Within r2SCAN+rVV10 and r2SCAN, orthorhombic PdSeS (space group P2_12_12_1) is found to have a longitudinal piezoelectric e constant maximised over direction of 0.01 C/m2, a largest longitudinal piezoelectric modulus d of 0.4 pC/N, a maximum shear piezoelectric charge constant of 1.0 pC/N, a magnitude of dh of 0.0 pC/N, a maximum longitudinal piezoelectric voltage coefficient of 3.1 mV m/N and a max. thickness-mode k² of 0.0 %.
Within r2SCAN, orthorhombic CuGaTeS (space group I2_12_12_1) is found to have a longitudinal piezoelectric e constant maximised over direction of 0.07 C/m2, a largest longitudinal piezoelectric modulus d of 0.8 pC/N, a maximum shear piezoelectric charge constant of 2.1 pC/N, a magnitude of dh of 0.0 pC/N, a maximum longitudinal piezoelectric voltage coefficient of 7.6 mV m/N and a max. thickness-mode k² of 0.0 %.
hexagonal Ba3Ca3As4P2 (space group P-62m) was studied in r2SCAN+rVV10 and r2SCAN, where its longitudinal piezoelectric e constant maximised over direction equals 0.26 C/m2, its largest longitudinal piezoelectric modulus d equals 6.4 pC/N, its maximum shear piezoelectric charge constant equals 12.8 pC/N, its magnitude of dh equals 0.0 pC/N, its maximum longitudinal piezoelectric voltage coefficient equals 65.2 mV m/N and its max. thickness-mode k² equals 1.0 %.
Within r2SCAN+rVV10 and r2SCAN, tetragonal Cd2SeS (space group I-42d) is found to have a longitudinal piezoelectric e constant maximised over direction of 0.32 C/m2, a largest longitudinal piezoelectric modulus d of 6.9 pC/N, a maximum shear piezoelectric charge constant of 12.0 pC/N, a magnitude of dh of 0.0 pC/N, a maximum longitudinal piezoelectric voltage coefficient of 79.4 mV m/N and a max. thickness-mode k² of 1.3 %.
Within r2SCAN, orthorhombic Ca2NbO3N (space group Cmc2_1) is found to have a longitudinal piezoelectric e constant maximised over direction of 2.12 C/m2, a largest longitudinal piezoelectric modulus d of 18.9 pC/N, a maximum shear piezoelectric charge constant of 28.8 pC/N, a magnitude of dh of 12.7 pC/N, a maximum longitudinal piezoelectric voltage coefficient of 88.4 mV m/N and a max. thickness-mode k² of 13.5 %.
Within r2SCAN, orthorhombic Ca2ZnAsP (space group Cmc2_1) is found to have a longitudinal piezoelectric e constant maximised over direction of 1.05 C/m2, a largest longitudinal piezoelectric modulus d of 28.3 pC/N, a maximum shear piezoelectric charge constant of 38.2 pC/N, a magnitude of dh of 8.4 pC/N, a maximum longitudinal piezoelectric voltage coefficient of 149 mV m/N and a max. thickness-mode k² of 10.4 %.
Within r2SCAN, orthorhombic Ba5Sc6O14 (space group Cmc2_1) is found to have a longitudinal piezoelectric e constant maximised over direction of 0.29 C/m2, a magnitude of dh of 2.4 pC/N, a max. thickness-mode k² of 1.0 % and a highest e31,f under substrate clamping of 0.49 C/m2.
Within r2SCAN+rVV10 and r2SCAN, cubic Hg3BeTe4 (space group P-43m) is found to have a longitudinal piezoelectric e constant maximised over direction of 0.12 C/m2, a magnitude of dh of 0.0 pC/N, a maximum longitudinal piezoelectric voltage coefficient of 14.6 mV m/N, a max. thickness-mode k² of 0.1 %, a maximum thickness-shear electromechanical coupling coefficient k² of 0.3 % and a highest e31,f under substrate clamping of 0.10 C/m2.
4H-carborundum was studied in r2SCAN, where its longitudinal piezoelectric e constant maximised over direction equals 0.12 C/m2, its largest longitudinal piezoelectric modulus d equals 0.2 pC/N, its maximum shear piezoelectric charge constant equals 0.2 pC/N, its magnitude of dh equals 0.1 pC/N, its maximum longitudinal piezoelectric voltage coefficient equals 2.5 mV m/N and its max. thickness-mode k² equals 0.0 %.
monoclinic KPrSiSe4 (space group P2_1) was studied in r2SCAN+rVV10 and r2SCAN, where its longitudinal piezoelectric e constant maximised over direction equals 0.54 C/m2, its largest longitudinal piezoelectric modulus d equals 10.8 pC/N, its maximum shear piezoelectric charge constant equals 12.8 pC/N, its magnitude of dh equals 6.1 pC/N, its maximum longitudinal piezoelectric voltage coefficient equals 98.9 mV m/N and its max. thickness-mode k² equals 5.0 %.
Within r2SCAN+rVV10 and r2SCAN, tetragonal SrSiAs2 (space group I-42d) is found to have a longitudinal piezoelectric e constant maximised over direction of 0.92 C/m2, a largest longitudinal piezoelectric modulus d of 26.5 pC/N, a maximum shear piezoelectric charge constant of 109 pC/N, a magnitude of dh of 0.0 pC/N, a maximum longitudinal piezoelectric voltage coefficient of 135 mV m/N and a max. thickness-mode k² of 7.1 %.
trigonal mercury(II) telluride (HgTe) (space group P3_221) was studied in r2SCAN+rVV10 and r2SCAN, where its longitudinal piezoelectric e constant maximised over direction equals 0.42 C/m2, its largest longitudinal piezoelectric modulus d equals 39.0 pC/N, its maximum shear piezoelectric charge constant equals 97.5 pC/N, its magnitude of dh equals 0.0 pC/N, its maximum longitudinal piezoelectric voltage coefficient equals 112 mV m/N and its max. thickness-mode k² equals 1.6 %.
Within r2SCAN, tetragonal YBi(AsO4)2 (space group I-4m2) is found to have a longitudinal piezoelectric e constant maximised over direction of 0.49 C/m2, a largest longitudinal piezoelectric modulus d of 4.0 pC/N, a maximum shear piezoelectric charge constant of 7.7 pC/N, a magnitude of dh of 0.0 pC/N, a maximum longitudinal piezoelectric voltage coefficient of 27.2 mV m/N and a max. thickness-mode k² of 0.8 %.
Within r2SCAN+U and HSE06, monoclinic Sr6AlMo3O14 (space group C2) is found to have a longitudinal piezoelectric e constant maximised over direction of 0.21 C/m2, a largest longitudinal piezoelectric modulus d of 1.0 pC/N, a maximum shear piezoelectric charge constant of 2.4 pC/N, a magnitude of dh of 0.8 pC/N, a maximum longitudinal piezoelectric voltage coefficient of 6.0 mV m/N and a max. thickness-mode k² of 0.1 %.
Within r2SCAN, huntite-type holmium aluminium borate is found to have a longitudinal piezoelectric e constant maximised over direction of 0.94 C/m2, a largest longitudinal piezoelectric modulus d of 5.5 pC/N, a maximum shear piezoelectric charge constant of 12.4 pC/N, a magnitude of dh of 0.0 pC/N, a maximum longitudinal piezoelectric voltage coefficient of 55.7 mV m/N and a max. thickness-mode k² of 2.4 %.
Within r2SCAN+rVV10 and r2SCAN, orthorhombic SrCaMgSbAs (space group Cmc2_1) is found to have a longitudinal piezoelectric e constant maximised over direction of 0.25 C/m2, a largest longitudinal piezoelectric modulus d of 4.6 pC/N, a maximum shear piezoelectric charge constant of 8.1 pC/N, a magnitude of dh of 0.8 pC/N, a maximum longitudinal piezoelectric voltage coefficient of 32.8 mV m/N and a max. thickness-mode k² of 0.6 %.
Within r2SCAN, Ruddlesden-Popper Ca3Ti2O7 is found to have a longitudinal piezoelectric e constant maximised over direction of 4.87 C/m2, a largest longitudinal piezoelectric modulus d of 26.5 pC/N, a maximum shear piezoelectric charge constant of 41.7 pC/N, a magnitude of dh of 15.9 pC/N, a maximum longitudinal piezoelectric voltage coefficient of 27.8 mV m/N and a max. thickness-mode k² of 10.4 %.
Within r2SCAN, α-magnesium silver antimonide is found to have a longitudinal piezoelectric e constant maximised over direction of 0.25 C/m2, a largest longitudinal piezoelectric modulus d of 3.6 pC/N, a maximum shear piezoelectric charge constant of 6.7 pC/N, a magnitude of dh of 0.0 pC/N, a maximum longitudinal piezoelectric voltage coefficient of 12.9 mV m/N and a max. thickness-mode k² of 0.2 %.
Within r2SCAN, orthorhombic La2MgZnSe5 (space group Cmc2_1) is found to have a longitudinal piezoelectric e constant maximised over direction of 0.25 C/m2, a largest longitudinal piezoelectric modulus d of 3.1 pC/N, a maximum shear piezoelectric charge constant of 4.4 pC/N, a magnitude of dh of 2.8 pC/N, a maximum longitudinal piezoelectric voltage coefficient of 17.6 mV m/N and a max. thickness-mode k² of 0.4 %.
triclinic SrLaTa2O3N3 (space group P1) was studied in r2SCAN, where its longitudinal piezoelectric e constant maximised over direction equals 7.33 C/m2, its largest longitudinal piezoelectric modulus d equals 47.2 pC/N, its maximum shear piezoelectric charge constant equals 75.7 pC/N, its magnitude of dh equals 27.8 pC/N, its maximum longitudinal piezoelectric voltage coefficient equals 55.9 mV m/N and its max. thickness-mode k² equals 27.8 %.
monoclinic MgMn4O8 (space group Pc) was studied in r2SCAN+U and HSE06, where its longitudinal piezoelectric e constant maximised over direction equals 0.17 C/m2, its largest longitudinal piezoelectric modulus d equals 1.3 pC/N, its maximum shear piezoelectric charge constant equals 2.5 pC/N, its magnitude of dh equals 0.7 pC/N, its maximum longitudinal piezoelectric voltage coefficient equals 14.7 mV m/N and its max. thickness-mode k² equals 0.1 %.
Within r2SCAN, monoclinic Cu2CdSiTe2S2 (space group C2) is found to have a longitudinal piezoelectric e constant maximised over direction of 0.20 C/m2, a largest longitudinal piezoelectric modulus d of 2.4 pC/N, a maximum shear piezoelectric charge constant of 4.8 pC/N, a magnitude of dh of 1.3 pC/N, a maximum longitudinal piezoelectric voltage coefficient of 24.0 mV m/N and a max. thickness-mode k² of 0.4 %.
Within r2SCAN+rVV10 and r2SCAN, rhombohedral CdGaSbS (space group R3m) is found to have a longitudinal piezoelectric e constant maximised over direction of 0.23 C/m2, a largest longitudinal piezoelectric modulus d of 2.0 pC/N, a maximum shear piezoelectric charge constant of 1.7 pC/N, a magnitude of dh of 2.2 pC/N, a maximum longitudinal piezoelectric voltage coefficient of 19.2 mV m/N and a max. thickness-mode k² of 0.5 %.
Within r2SCAN, tetragonal Ti2Pd2GaSb (space group I-42d) is found to have a longitudinal piezoelectric e constant maximised over direction of 0.06 C/m2, a largest longitudinal piezoelectric modulus d of 0.5 pC/N, a maximum shear piezoelectric charge constant of 1.6 pC/N, a magnitude of dh of 0.0 pC/N, a maximum longitudinal piezoelectric voltage coefficient of 1.9 mV m/N and a max. thickness-mode k² of 0.0 %.